Calculated properties

Ru solute atom in the Σ7 (321)/[-111] symmetric tilt GB in face-centred cubic Cu (solute swapped for a Cu atom 0.5 Å from the plane of the boundary, one per 0.96 nm² of boundary area) was studied in DFT (r2SCAN) (remark: this method missed its lab check), where its energy change on moving the solute from a substitutional site in bulk Cu to the segregation site equals -0.04 eV.